| Compound | Symmetry | System | Theory | Remark | Surface energy [J m⁻²] | observed |
|---|---|---|---|---|---|---|
| SrPtGe3 | I4mm | (100) surface, 9.0 Å film | r2SCAN | doubtful: it includes the strain energy of another functional's geometry | 0.8 | - |
| TiNbO4 | I-4m2 | (100)-oriented surface, 5.9 Å thick layer | MACE-MPA-0 (machine-learned potential) | - | 0.8 | - |
| InGaPAs | P3m1 | (11-20)-oriented surface, 8.3 Å thick layer | PET-OMAD-S (machine-learned potential) | - | 0.6 | - |
| Au | - | (111)-oriented surface, 7.0 Å thick layer | PET-OMAD-S (machine-learned potential) | - | 1.0 | Au (Fm-3m): mean surface energy 1.37 J/m² (measurement temperature uncertain) |
| HfSiTe | P4/nmm | (100) surface, 7.3 Å film | WC | doubtful: it includes the strain energy of another functional's geometry | 1.5 | - |
| GeSb2Se2Te2 | R-3m | (10-11) surface, 3.5 Å film | PBEsol | - | 0.4 | - |
| wurtzite ZnTe | P63mc | (11-20)-oriented surface, 12.8 Å thick layer | PET-OMat-S+D3(BJ) (machine-learned potential) | - | 0.4 | ZnTe (F-43m): surface energy 0.56 J/m² ((110) face, fracture energy, fracture experiments) |
| In2Al2BAs5 | Cm | (010)-oriented surface, 6.0 Å thick layer | PET-MAD-S 1.6+D3(BJ) (machine-learned potential) | - | 0.8 | - |
| AgCu2AuSn2 | I4mm | (100)-oriented surface, 6.2 Å thick layer | PBEsol | - | 0.9 | - |
| FeB-type TiSi | Pnma | (001) surface, 9.9 Å film | r2SCAN | - | 2.6 | - |
| ordered Zr0.5Ti0.5O2 | P2/c | (001)-oriented surface, 7.7 Å thick layer | PET-MAD-S 1.6 (machine-learned potential) | - | 1.2 | - |
| LaRhGe3 | I4mm | (100) surface, 8.8 Å film | r2SCAN+rVV10 | doubtful: it includes the strain energy of another functional's geometry | 1.2 | - |
| TiTaC | Imma | (110)-oriented surface, 8.7 Å thick layer | PBE | doubtful: it includes the strain energy of another functional's geometry | 2.1 | - |
| TiSnO4 | Pmn21 | (100)-oriented surface, 6.2 Å thick layer | PBEsol+U | doubtful: it includes the strain energy of another functional's geometry | 1.6 | - |
| AuAg3 | R-3m | (11-20) surface, 7.2 Å film | PET-OMat-S (machine-learned potential) | - | 0.9 | - |
| TiNiSi2 | Pmmn | (001) surface, 4.8 Å film | PBEsol | - | 1.2 | - |
| vacancy-ordered double perovskite Cs2SnI6 | - | (111)-oriented surface, 13.9 Å thick layer | PET-OMat-S (machine-learned potential) | - | 0.0 | - |
| mohite (Cu2SnS3) | - | (010)-oriented surface, 16.9 Å thick layer | PET-OMat-S (machine-learned potential) | - | 0.4 | - |
| Ga2AlSbAs2 | P3m1 | (11-20)-oriented surface, 8.2 Å thick layer | PBEsol | - | 0.6 | - |
| CdTe | - | (110)-oriented surface, 9.3 Å thick layer | revPBE | doubtful: it includes the strain energy of another functional's geometry | 0.1 | - |
| c-BN | - | (110)-oriented surface, 7.7 Å thick layer | WC | doubtful: it includes the strain energy of another functional's geometry | 3.1 | - |
| TiSiO4 | Cmmm | (100) surface, 6.3 Å film | MACE-MPA-0 (machine-learned potential) | - | 0.4 | - |
| HfTaC2 | P4/mmm | (110) surface, 4.5 Å film | PBEsol | - | 2.1 | - |
| CuPt-ordered Ga0.5Al0.5As | - | (11-20)-oriented surface, 12.2 Å thick layer | PBE | - | 0.6 | - |
| GaAl2NAs2 | Imm2 | (100) surface, 5.7 Å film | r2SCAN+D3(BJ) | doubtful: it includes the strain energy of another functional's geometry | 1.0 | - |
| ordered Sc0.8In0.2N | Immm | (010)-oriented surface, 9.0 Å thick layer | PBEsol | - | 1.2 | - |
| TiPtSi2 | Pmn21 | (100)-oriented surface, 8.1 Å thick layer | PBE | doubtful: it includes the strain energy of another functional's geometry | 1.0 | - |
| LaPd2Zn | P63/mmc | (10-10)-oriented surface, 7.6 Å thick layer | PBEsol | - | 1.6 | - |
| monoclinic CoGe | - | (100)-oriented surface, 5.6 Å thick layer | LDA | - | 2.2 | - |
| Sn4As3 | R-3m | (10-11)-oriented surface, 3.5 Å thick layer | PBEsol | - | 0.7 | - |
| NaLiO8Cl2 | Amm2 | (010)-oriented surface, 10.2 Å thick layer | PET-OMat-S (machine-learned potential) | - | 0.1 | - |
| RhAuPb4 | I422 | (100)-oriented surface, 13.9 Å thick layer | PBEsol | - | 0.5 | - |